DFT results

- Ge (Fd-3m), in hydrostatic tension: GGA-PBEsol stress under hydrostatic tension at 0.8% mean linear strain 1.50 GPa, stress under hydrostatic tension at 2% mean linear strain 3.45 GPa, stress under hydrostatic tension at 4% mean linear strain 5.96 GPa, stress under hydrostatic tension at 6% mean linear strain 7.74 GPa, stress under hydrostatic tension at 8% mean linear strain 8.94 GPa, stress under hydrostatic tension at 10% mean linear strain 9.70 GPa
- GaAs (F-43m), in hydrostatic tension: RPBE stress under hydrostatic tension at 0.8% mean linear strain 1.24 GPa, stress under hydrostatic tension at 2% mean linear strain 2.84 GPa, stress under hydrostatic tension at 4% mean linear strain 4.90 GPa, stress under hydrostatic tension at 6% mean linear strain 6.33 GPa, stress under hydrostatic tension at 8% mean linear strain 7.29 GPa, stress under hydrostatic tension at 10% mean linear strain 7.86 GPa
- WSi2 (I4/mmm), C11b structure, in hydrostatic tension: r²SCAN stress under hydrostatic tension at 0.8% mean linear strain 5.29 GPa, stress under hydrostatic tension at 2% mean linear strain 12.2 GPa, stress under hydrostatic tension at 4% mean linear strain 21.1 GPa, stress under hydrostatic tension at 6% mean linear strain 27.5 GPa, stress under hydrostatic tension at 8% mean linear strain 31.8 GPa
- Ta (Im-3m), in hydrostatic tension: r²SCAN (remark: past the first instability in r2SCAN) stress under hydrostatic tension at 20% mean linear strain 38.0 GPa, stress under hydrostatic tension at 22% mean linear strain 37.2 GPa
- TaN (P-6m2), WC-type structure, in hydrostatic tension: r²SCAN (remark: past the first instability in r2SCAN) stress under hydrostatic tension at 12% mean linear strain 58.1 GPa, stress under hydrostatic tension at 14% mean linear strain 59.5 GPa, stress under hydrostatic tension at 16% mean linear strain 59.8 GPa, stress under hydrostatic tension at 18% mean linear strain 59.2 GPa, stress under hydrostatic tension at 20% mean linear strain 57.9 GPa
- Ru (P6_3/mmc), in hydrostatic tension: r²SCAN stress under hydrostatic tension at 0.8% mean linear strain 7.62 GPa, stress under hydrostatic tension at 2% mean linear strain 17.4 GPa, stress under hydrostatic tension at 4% mean linear strain 29.8 GPa, stress under hydrostatic tension at 6% mean linear strain 38.4 GPa, stress under hydrostatic tension at 8% mean linear strain 44.1 GPa
- LiNbO3 (R3c), LiNbO3-type structure, in hydrostatic tension: GGA-PBEsol (remark: past the first instability in r2SCAN) stress under hydrostatic tension at 5% mean linear strain 8.68 GPa, stress under hydrostatic tension at 6% mean linear strain 8.52 GPa, stress under hydrostatic tension at 8% mean linear strain 7.90 GPa
- Rh (Fm-3m), in hydrostatic tension: GGA-PBEsol stress under hydrostatic tension at 0.8% mean linear strain 6.65 GPa, stress under hydrostatic tension at 2% mean linear strain 15.1 GPa, stress under hydrostatic tension at 4% mean linear strain 25.6 GPa, stress under hydrostatic tension at 6% mean linear strain 32.8 GPa, stress under hydrostatic tension at 8% mean linear strain 37.4 GPa
- Al2O3 (R-3c), corundum-type structure, in hydrostatic tension: r²SCAN stress under hydrostatic tension at 0.8% mean linear strain 5.86 GPa, stress under hydrostatic tension at 2% mean linear strain 13.6 GPa, stress under hydrostatic tension at 4% mean linear strain 24.0 GPa, stress under hydrostatic tension at 6% mean linear strain 31.8 GPa, stress under hydrostatic tension at 8% mean linear strain 37.5 GPa
- LiTaO3 (R3c), LiNbO3-type structure, in hydrostatic tension: r²SCAN stress under hydrostatic tension at 0.8% mean linear strain 2.95 GPa, stress under hydrostatic tension at 2% mean linear strain 6.41 GPa, stress under hydrostatic tension at 4% mean linear strain 9.98 GPa, stress under hydrostatic tension at 4.5% mean linear strain 10.4 GPa, stress under hydrostatic tension at 5% mean linear strain 10.5 GPa, stress under hydrostatic tension at 5.4% mean linear strain 10.6 GPa
- Cu (Fm-3m), in hydrostatic tension: RPBE stress under hydrostatic tension at 0.8% mean linear strain 2.72 GPa, stress under hydrostatic tension at 2% mean linear strain 6.24 GPa, stress under hydrostatic tension at 4% mean linear strain 10.7 GPa, stress under hydrostatic tension at 6% mean linear strain 13.7 GPa, stress under hydrostatic tension at 8% mean linear strain 15.7 GPa, stress under hydrostatic tension at 10% mean linear strain 16.9 GPa
- GaN (P6_3mc), wurtzite structure, in hydrostatic tension: GGA-PBEsol stress under hydrostatic tension at 0.8% mean linear strain 4.27 GPa, stress under hydrostatic tension at 2% mean linear strain 9.83 GPa, stress under hydrostatic tension at 4% mean linear strain 17.1 GPa, stress under hydrostatic tension at 6% mean linear strain 22.3 GPa, stress under hydrostatic tension at 8% mean linear strain 25.8 GPa, stress under hydrostatic tension at 10% mean linear strain 28.2 GPa